{"compound": "Ba3Au", "space_group": "Cmcm", "method": "PET-OMAD-S (machine-learned potential)", "remark": "doubtful: it relaxed to a cell whose proportions differ from the given one's by over 8%", "cell volume per atom [Å^3/atom]": 44.0}
{"compound": "(100) Pd5In2Ge surface", "space_group": "Pbam", "system": "5.6-Å-thick slab", "method": "HSE06", "DOS near EF (about ±0.2 eV) [states/eV per atom]": 0.343}
{"compound": "MgTiFe4", "space_group": "F-43m", "method": "r²SCAN", "remark": "doubtful", "DOS near EF (about ±0.4 eV) [states/eV per atom]": 0.794, "spin polarisation near the Fermi level [%]": -48.79, "largest single-site spin moment (m_max) [Bohr magnetons]": 2.521}
{"compound": "ScIn2AlN4", "space_group": "P3m1", "system": "neutral In_i, 32-atom cell, μi = μi(pure element)", "method": "PBEsol", "E_f [eV]": 6.18}
{"compound": "Ta3MoAs3P", "space_group": "Cm", "method": "HSE06", "calculated energy gap [eV]": 0.00}
{"compound": "LiYCu2P2", "system": "(10-10) surface slab, thickness ~14 Å, Au replacing the outermost Cu atoms", "method": "rMS-RPBEl", "workfunction [eV]": 4.19}
{"compound": "BaPtPdIn2", "space_group": "P4/nmm", "method": "rev-vdW-DF2", "DOS near EF (about ±0.4 eV) [states/eV per atom]": 0.556}
{"compound": "TiRhCuAl", "space_group": "F-43m", "system": "neutral V_Cu, 32-atom cell, μi = μi(pure element)", "method": "HSE06", "remark": "doubtful: it includes the strain energy of another functional's geometry", "E_f [eV]": 0.68}